Simulation summary

At the r2SCAN+U level, Cu₂OCl₂ (Fddd) shows a number of electrons in occupied 3d states per Cu atom of 9.3, an occupied Cu 3d band centre relative to the VBM of -3.56 eV, a number of electrons in occupied 2p states per O atom of 5.1, an occupied O 2p band centre relative to the VBM of -3.26 eV, a number of electrons in occupied 3p states per Cl atom of 5.5 and an occupied Cl 3p band centre relative to the VBM of -2.47 eV.

At the r2SCAN+rVV10 level, Pd₅AlI₂ (I4/mmm) shows a number of electrons in occupied 4d states per Pd atom of 9.3, a Pd 4d-band center vs. EF (occupied states) of -2.80 eV, a number of electrons in occupied 3p states per Al atom of 1.9, an Al 3p-band center vs. EF (occupied states) of -4.09 eV, a number of electrons in occupied 5p states per I atom of 5.1 and an I 5p-band center vs. EF (occupied states) of -3.78 eV.

At the r2SCAN+rVV10 level, HgCdS₂ (R3̄m) shows a number of electrons in occupied 5d states per Hg atom of 9.9, an occupied Hg 5d band centre relative to the VBM of -7.11 eV, a number of electrons in occupied 4d states per Cd atom of 10, an occupied Cd 4d band centre relative to the VBM of -7.74 eV, a number of electrons in occupied 3p states per S atom of 5.1 and an occupied S 3p band centre relative to the VBM of -2.32 eV.

According to r2SCAN meta-GGA, BaAgF6 (P-1) has a number of electrons in occupied 4d states per Ag atom of 8.6, an occupied Ag 4d band centre relative to the VBM of -4.84 eV, a number of electrons in occupied 5p states per Ba atom of 6.0, an occupied Ba 5p band centre relative to the VBM of -9.31 eV, a number of electrons in occupied 2p states per F atom of 5.6 and an occupied F 2p band centre relative to the VBM of -2.42 eV.